Computed values

| crystal | system | theory | result |
|---|---|---|---|
| [As(C2H4NO2)(OH)2](aq) | seesaw, singlet, ligand bound by 1 amine N and 1 carboxyl O; ligand, in any protonation state: glycinate | B3LYP-D4/C-PCM with 12 explicit outer waters | average As–N(amine) bond length 2.038 Å; mean arsenic–carboxyl oxygen bond length 2.452 Å; average As–O(hydroxide) bond length 1.817 Å; hydrogen-bond number N_HB (donor: solute, acceptor: outer waters) 4; no. of H-bonds accepted from outer H₂O 4 |
| As(C2H4NO2)(OH)5⁻ (aq) | octahedral, singlet, ligand bound by 1 amine N; ligand, in any protonation state: glycinate | B3LYP-D4/C-PCM with 12 explicit outer waters | average As–N(amine) bond length 2.070 Å; average As–O(hydroxide) bond length 1.834 Å; hydrogen-bond number N_HB (donor: solute, acceptor: outer waters) 5; no. of H-bonds accepted from outer H₂O 7 |